With DFT-r2SCAN, we obtain for Ag on C's site in C (Fd-3m) (net spin 2 μB at charge +1 and 3 μB at charge 0) (remark: the spin is unsure; such energies were too low in their lab check) a vertical emission energy for radiative capture of an electron by the defect in charge state +1 of 3.14 eV, an E_opt (vertical), electron photoionization to the conduction band from charge 0 of 3.43 eV, a vertical emission energy for radiative hole capture at charge state 0 of 0.93 eV and a vertical valence-band-to-defect transition energy, initial charge +1 of 1.21 eV.
Calculations on the nearest metal to an H on metal at an O vacancy holding one H (charge -1; with two electrons trapped on metals) in a-In–Ga–Zn–O with cation ratio In:Ga:Zn = 1:3:6 with LAK on r2SCAN geometries (remark: such values missed their lab check; a learned potential made the glass; some sites may ionize in a larger cell; some sites include a lasting rearrangement of the glass; most sites are probably less stable than at charge +1) yield a ⁶⁷Zn nuclear quadrupole coupling constant C_Q (mean absolute value, 16 sites with Zn in that position) of 20.9 MHz, a ⁶⁷Zn C_Q magnitude (min of 16 Zn sites) of 8.9 MHz, a maximum magnitude of the ⁶⁷Zn quadrupolar coupling constant C_Q over 16 sites where that atom is Zn of 44.6 MHz and a 1σ spread in the magnitude of C_Q(⁶⁷Zn) across 16 Zn sites of 9.8 MHz.
Calculations on Nb on Hf's site next to Si on Hf's site in monoclinic HfO2 (P21/c) (charge -2, spin 1/2, about C1 symmetry, nucleus: O with 3 Hf at 2.07 to 2.13 Å, 3.94 Å from the atom with the most spin) with r2SCAN on HSE06 geometries (remark: may be spin-contaminated; in a test radical the isotropic part was over 25% off the all-electron value) yield a ¹⁷O A_iso of 44.6 MHz and an anisotropic part b of the ¹⁷O hyperfine interaction (A∥ = a_iso + 2b) of 4.45 MHz.
With LAK on r2SCAN geometries, we obtain for a Ga atom (bonded to 4 O; 3.78 Å from the defect) at interstitial H (charge -1; as a hydroxyl; nearest metals Ga at 2.5 Å, Ga at 2.6 Å, In at 2.9 Å, In at 3.1 Å and Ga at 3.3 Å) in a-InGaO (In:Ga = 1:2) (remark: such values missed their lab check; a learned potential made the glass; it may ionize in a larger cell; metals trap two of the electrons, and in HSE06 such forms are almost never as stable as charge +1) a C_Q(⁷¹Ga) of -19.8 MHz.
Calculations on a top Ni atom (originally bonded to 5 O) carrying 2 Cl and 2 py (the surface has 2 H on its O atoms; py = pyridine) on adsorbate-free NiO(100) (surface area of 1.38 nm² per cell) with r2SCAN+rVV10 yield a Bader charge q of the nickel atom of 1.16 e, a net Bader charge of all ligands of -1.16 e, an outward atomic displacement of Ni of 2.34 Å, a minimum bond length of the Ni atom to the surface of 2.04 Å and a Nb(Ni–surface), remaining of 1.
Calculations on an ordered monolayer of the silanetriol C10H7F17O3Si (O-H* + R-Si(OH)3 → O-Si(OH)2R* + H2O, R = 1H,1H,2H,2H-perfluorodecyl) on α-quartz SiO2(10-10) with 7.6 vicinal silanols per nm² (2.55 molecules per nm², 2 per cell) with rev-vdW-DF2 (remark: not checked against measurements; the silanes aren't cross-linked) yield a grafting energy per molecule from the vapour onto the ungrafted surface (favourable when negative) of -1.08 eV and a ΔE_rxn per unit area (vs uncoated surface + gas, negative if exothermic) of -2.8 eV/nm².
Calculations on MgZnO₂ (Pmc21) with W replacing 6.25% of the Zn atoms, i.e. 1.3×10²¹ W atoms per cm³ (ordered alloy, periodic array of neutral dopants, at the undoped r2SCAN lattice, site symmetry 1, no spin-orbit coupling) with LAK on r2SCAN geometries (remark: not checked against measurements; another form is close in energy, and other methods may prefer it) yield a calculated E − E_VBM of the second-lowest majority-spin impurity band in the gap, band average of 2.38 eV, a calculated lower edge of the second-lowest majority-spin in-gap impurity band relative to the valence band maximum of 2.37 eV, a calculated top of the second-lowest majority-spin impurity band in the band gap, measured from the valence-band maximum of 2.40 eV, a band filling of the second-lowest majority-channel impurity band inside the gap of 100 %, a W site projection of the second-lowest spin-majority in-gap defect band of 66 % and a weight of the second-lowest majority-spin in-gap impurity band on the atoms neighboring W of 16 %.
With DFT-r2SCAN, we obtain for interstitial Ga in cubic Y2O3 (Ia-3) (in the lowest form on its migration path) (remark: not checked against measurements) a relaxation volume (charge state +3, electron reservoir at the VBM) of 16.4 Å^3 and a defect relaxation volume in charge state +3 at EF = E_CBM of 29.4 Å^3.
With DFT-r2SCAN, we obtain for a Ga atom (with a share of the trapped electrons; neighbours O at 1.87, 1.93 and 2.02 Å; nearest metal Zn at 2.50 Å; 1.72 Å from the defect) at an O vacancy holding one H (charge -1; as H on metal; the missing O was bonded to 2 Ga and 1 Zn; nearest metals Zn at 1.7 Å, Ga at 1.7 Å, Ga at 2.1 Å, Zn at 3.4 Å and Ga at 3.5 Å) in a-GaZnO (Ga:Zn = 1:1) (remark: not checked against measurements; a learned potential made the glass; metals trap two of the electrons; without the cell's charged background, about 0.2 eV higher per unit of positive charge; with the core hole its sign may differ) a Ga 1s XPS binding energy shift (initial-state approximation) referenced to the mean of all Ga sites in the defect-free film of -0.31 eV and a defect-induced initial-state shift in the Ga 1s binding energy of the same atom of -0.37 eV.
With DFT-r2SCAN, we obtain for an O atom (bonded to 1 In, 1 Ga and 2 Zn; 3.69 Å from the defect) at interstitial H (charge +1; as a hydroxyl; nearest metals In at 2.7 Å, In at 2.8 Å, Zn at 2.9 Å, Zn at 2.9 Å and Ga at 3.1 Å) in amorphous In-Ga-Zn oxide (In:Ga:Zn = 1:1:2) (remark: such values missed their lab check; a learned potential made the glass) a ¹⁷O quadrupole coupling constant (C_Q) of 1.99 MHz and a quadrupolar asymmetry of 0.65.
With ωB97M-V/SMD//B3LYP-D4 with no outer waters, we obtain for [Zr(C₂O₄)₂(OH)(H₂O)₃]− in water (dodecahedral, singlet, ligand bound by 4 carboxyl O; ligand, in any protonation state: oxalate) a Zr IAO atomic charge of 1.74 e, a mean intrinsic atomic orbital charge per oxalate ligand of -1.40 e, a hydroxide ligand IAO charge of -0.46 e, an IAO charge per coordinated H2O (avg.) of 0.18 e and an intrinsic atomic orbital (IAO) charge of the most positive hydrogen of 0.439 e.
Calculations on the recoil ejection of H from the surface of H/Cu(111) at a coverage of 9.1 atoms/nm² (topmost H, bonded to 3 Cu atoms of the slab, initial velocity along the outward normal, 0.66 nm² supercell, T = 0 K) with PBEsol on r2SCAN geometries (remark: the same calculation in r2SCAN missed its lab check on differences between elements' cohesive energies) yield a vertical dissociation energy for removing a neutral hydrogen atom at fixed geometry of 2.73 eV.
With DFT-r2SCAN, we obtain for the recoil ejection of MoCl from the surface of Cl/Mo(100) at a coverage of 1.3 atoms/nm² (kick along the outward normal to the group MoCl as a whole with ligands that it shared with its neighbours, which has 9 Mo-Mo and 1 Cl-Mo bonds to the surface and whose Mo lies 2.11 Å below the highest atom, 0.79 nm² cell at 0 K) an average Mo-Mo bond length to the surface before the kick of 2.96 Å, an initial length of the Cl–Mo bond to the surface of 2.50 Å, a Mo-Cl interatomic distance within the group, before the kick of 2.50 Å, an initial net Bader charge of the group of -0.43 e, an initial Bader charge of the Mo recoil atom of 0.19 e and an average Bader charge on the bonded Mo neighbours prior to recoil of 0.02 e.
Calculations on one B atom on free-standing h-BN monolayer with a V4 pore (one N plus three neighbours removed) whose 6 rim atoms each bond one H with r2SCAN+rVV10 (remark: not checked against measurements; roughly relaxed, and needn't be a minimum or a saddle) yield an energy of the atom held in the neck of the largest channel, relative to the free atom of -0.02 eV.
Calculations on a neutral Te atom on Si's site in clean Si(111)-2x2, adatom model (A = 1.54 nm² per surface cell) with rev-vdW-DF2//r2SCAN+rVV10 (remark: r2SCAN+rVV10 missed its lab check; includes a rearrangement of the surface) yield an E_seg (layer 6 → adatom site), negative if favorable of -2.85 eV, an E_seg (layer 6 → layer 1, site beneath an adatom), negative if favorable of -1.94 eV, an E_seg, 6th atomic layer → surface-layer 3-fold site, negative if favorable of -2.23 eV, a ΔE_seg from layer 6 to layer 2, negative when the atom prefers layer 2 of -0.94 eV and an E_seg (layer 6 → layer 3), negative if favorable of -0.58 eV.
Calculations on a near-interface V_Ga for SiO₂ on polar-face Al₀.₂₅Ga₀.₇₅N (depth 5.8 Å into Al₀.₂₅Ga₀.₇₅N from interface 1 (metal-face Al₀.₂₅Ga₀.₇₅N(0001)/SiO₂ interface), bonded to 4 N) with DFT-HSE06 (remark: one site in one model; a broken-symmetry spin state; this method missed its lab check) yield a U_eff (q = 0) of 0.42 eV.
Calculations on TiF4 adsorbed on Al-terminated γ-TiAl(110) precovered with 8.8 CH3 per nm² (in-plane cell area 1.37 nm²) with RPBE//rev-vdW-DF2 (remark: the same calculation in rev-vdW-DF2 missed its lab check on clean surfaces; the surface itself rearranges; the layer rearranges into a higher form than its reference, and a lower one may exist; the layer has a lower arrangement that the search missed; the search may have missed a lower arrangement of the layer; may include a further rebuilding of the surface; the layer is metastable) yield an adsorption energy (negative values indicate binding) of 0.28 eV and a change in adsorption energy relative to the clean surface (positive = weaker binding) of 1.77 eV.
With r2SCAN+rVV10, we obtain for fluorinated anatase TiO2(101), with 5.2 terminal F and 5.2 bridging F per nm², after adsorbing 6.9 HF per nm² (surface area of 1.16 nm² per cell) (remark: a rebuilt layer, which a real surface needn't reach; from a provisional projection) a pre-modification ⟨ICOHP(O–Ti)⟩ over unbroken backbonds of outward-displaced surface O coordinated by 2 added H of -3.85 eV and a mean post-modification ICOHP of the unbroken back bonds to titanium for a lifted surface oxygen atom bonded to 2 of the added hydrogen atoms of -2.91 eV.
Calculations on atomic F adsorbed on Al/Cu-terminated η2-CuAl(001) (axes b < c < a) with rev-vdW-DF2 yield an adsorption zero-point energy difference, adsorbed minus free state of 0.05 eV, a net charge of the adsorbed species by Bader analysis of -0.90 e, a change in work function due to adsorption of one adsorbate per 1.23 nm² of 0.42 eV and a top harmonic vibrational frequency of the adsorbed species of 566 cm^-1.
Calculations on the ligand transfer F* + AlH(CH3)2 → H* + AlF(CH3)2, which hands H to a top In atom (originally bonded to 3 O and 3 F) on fluorinated bixbyite In₂O₃(111) with 3.4 F/nm² (surface area of 1.78 nm² per cell) with ωB97M-V//r2SCAN+rVV10 (remark: r2SCAN+rVV10 missed its lab check on barriers; a higher saddle may lie on the way; a lower path may exist; the barrier may be largely the molecule's release from another site) yield an energy of the transition state relative to the isolated reactants of -1.23 eV and an ETS − E_products(ads) of 0.48 eV.
With optB88-vdW on rev-vdW-DF2 geometries, we obtain for an ordered monolayer of the amine C18H39N (R-NH2 → RNH2*, R = octadecyl) on bare CoSi2(111), ending in a Si-Co-Si trilayer (5.47 molecules/nm², 2 per cell) (remark: not checked against measurements; not every molecule is bonded to the surface) a grafting energy per molecule from the vapour onto the ungrafted surface (favourable when negative) of -1.36 eV.
With DFT-r2SCAN, we obtain for In migration by the interstitial mechanism in CaF2 (Fm-3m) (path: the lowest for long-range travel, charge +1) (remark: depends on the cell's size; a rival form or path lies close; not checked against measurements) a lowest principal value of the elastic dipole difference, saddle point minus orientation-averaged ground state (positive = expansive) of -6.7 eV, a second-largest eigenvalue of the migration dipole tensor P_sad − ⟨Pgs⟩, ground state averaged over its orientations, positive sign for dilation of -3.0 eV and a ΔP_max, largest principal elastic dipole of the transition state after subtracting the orientation-averaged ground-state dipole (positive for dilatation of the crystal) of 9.0 eV.
With r2SCAN+rVV10, we obtain for the reaction Al* + 3 F* + 2 iPrOH(g) → Al vacancy + AlF(OiPr)2(g) + 2 HF(g) at a top Al atom (originally bonded to 3 O and 3 F) on fluorinated α-phase Al₂O₃(0001) with 15.3 F per square nanometre (surface area of 1.37 nm² per cell) (remark: this method missed its lab check on which materials etch) an energy of the overall reaction per atom removed of 5.81 eV.
With HSE06 on r2SCAN geometries, we obtain for an O atom (bonded to 1 In, 1 Ga and 1 Zn; 3.28 Å from the defect) at an O vacancy holding one H (charge -1; as H on metal; the missing O was bonded to 1 In, 1 Ga and 2 Zn; nearest metals Ga at 2.0 Å, Zn at 2.1 Å, Zn at 2.1 Å, In at 2.5 Å and Ga at 3.3 Å) in a-In–Ga–Zn–O with cation ratio In:Ga:Zn = 3:1:2 (remark: such values missed their lab check; a learned potential made the glass; it may ionize in a larger cell; metals trap two of the electrons, and in HSE06 such forms are almost never as stable as charge +1) a ¹⁷O quadrupole coupling constant (C_Q) of 3.55 MHz.
Calculations on an O atom (neighbours Ga at 1.87 Å (which has 4 O), Zn at 2.03 Å (4 O), In at 2.06 Å (3 O), Zn at 2.17 Å (4 O); 3.27 Å from the defect) at an O vacancy (charge +2; the missing O was bonded to 2 In and 2 Zn; nearest metals In at 2.4 Å, In at 2.4 Å, Zn at 2.6 Å, Zn at 3.4 Å and Zn at 3.5 Å) in a-In–Ga–Zn–O with cation ratio In:Ga:Zn = 2:1:3 with r2SCAN with a full core hole (remark: such values missed their lab check; a learned potential made the glass) yield an O K-edge absorption onset shift relative to the same atom without the defect of -1.16 eV and a defect-induced shift of the same atom's O K-edge absorption centroid of 0.10 eV.
With r2SCAN+rVV10, we obtain for a neutral S atom on C's site in clean C(001)-2×1 (diamond) (A = 1.01 nm² per surface cell) (remark: a carrier lies partly on the slab's underside; a structure isn't fully relaxed; its electronic state is in doubt; the reference's carrier lies at the surface, so it depends on that one's depth) a Bader charge of S in the first subsurface layer of 0.54 e.
Calculations on Zr–O bond cleavage in Zr(OH)₃-OZr(OH)₃ (a cluster model of ZrO₂) by H₃PO₄ in aqueous solution (no added explicit water, 1 mol L⁻¹ etchant, pathway initiated by coordination of the incoming group at the metal) with ωB97M-V/SMD//B3LYP-D4 (remark: this method missed its lab check; includes the metal's uptake of water; the metal may hold too few waters; forms with a further bridge, which can be much lower, were left out) yield a ΔG(separated reactants → reactant complex) at 25 °C of -17.9 kJ mol⁻¹, a ΔG(INT1) at 25 °C relative to separated reactants (scissile bond intact, incoming non-water ligand coordinated to the metal) of -28.9 kJ mol⁻¹, a second-intermediate free energy referenced to the free reactants (bond not yet broken, entering group other than water bonded to the metal, 25 °C) of -71.2 kJ mol⁻¹, a Gibbs free energy of TS3 (H transfer) relative to the separated reactants at 25 °C of -44.0 kJ mol⁻¹, a Gibbs free energy at 25 °C of the 3rd intermediate (bond uncleaved, newly coordinated non-aqua ligand on the metal) minus that of the isolated reactants of -48.7 kJ mol⁻¹ and a G(TS4) − G(separated reactants) for Zr–O bond formation at 25 °C of -41.7 kJ mol⁻¹.
With ωB97M-V/SMD//B3LYP-D4, we obtain for the third transition state in the aqueous cleavage of the Si-O bond of SiF3-OTi(OH)3 (a cluster model of a silicate of Ti) by HF (3 further explicit waters, etchant at 1 mol/L, associative path; at this point: Si-O forms) a Si-O WBO (bond to leaving group) of 0.60, an IAO partial charge of the central Si of 2.05 e, an IAO charge q(O) of the leaving atom of -0.84 e and a Wiberg index of the developing Si···O bond of 0.05.
Calculations on the mean spectrum of 8 random O atoms in a-GaZnO (Ga:Zn = 2:1) (quenched structure 3, no defects, broadening of 1 eV, energy axis shifted so the ZnO peak matches experiment) with LAK with a full core hole on r2SCAN geometries (remark: not checked against measurements; a learned potential made the glass) yield a maximum cross section σ_max of the sole O K-edge absorption peak of 0.98 Mb.
With DFT-HSE06, we obtain for O on the C site next to S on the C site (OC–SC) in 4H-silicon carbide (P6₃mc) (4H polytype, charge +1, spin 1/2, on the hexagonal site of C and the hexagonal site of C, about C1 symmetry, nucleus: Si with 1 O at 1.81 Å and 3 C at 1.84 to 1.87 Å, with the most spin) (remark: probably depends on the cell's size; sensitive to the k-mesh) a ∫(ρ↑ − ρ↓) dV over the atom's Voronoi cell of 0.107 electrons, an integrated s spin density inside the atomic PAW sphere of 0.003 electrons, a p-projected spin magnetization within the atom's PAW sphere of 0.034 electrons and a d-orbital spin population in the atom's PAW sphere of 0.008 electrons.
Calculations on the protolytic elimination of HBr from TiH₃Br + H₂ to form TiH₄ in the gas phase with ωB97X-D3(BJ) yield an entropy change of the reaction at 298 K and 1 bar of 8.7 J/(mol K) and a zero-point energy correction to the reaction enthalpy of 0.2 kJ mol⁻¹.
Calculations on a Zn atom (bonded to 4 O at 1.96 to 1.99 Å) in a-InZnO (In:Zn = 1:2) (quenched, defect-free, sample ID 5) with r2SCAN with semicore states (remark: such values missed their lab check; a learned potential made the glass) yield a C_Q(⁶⁷Zn) of 13.8 MHz.